At the DFT (LDA) level, a neutral interstitial H atom in trigonal NaBaGaF6 [P312] (supercell size: 27 atoms) shows a cell spin magnetic moment of 1 Bohr magnetons.